{"compound": "InGaZnO₄ (amorphous, quench rate = 3 K/ps)", "system": "Zn atom (bonded to 4 O; 3.04 Å from the defect) at interstitial H (charge -1; as H on metal; nearest metals In at 1.8 Å, Ga at 2.7 Å, Zn at 2.9 Å, Ga at 2.9 Å and In at 2.9 Å)", "method": "LAK on r²SCAN geometries", "remark": "such values missed their lab check; a learned potential made the glass; usually not the lowest form at this charge; includes a lasting rearrangement of the glass", "⁶⁷Zn NQCC (C_Q) [MHz]": 21.7}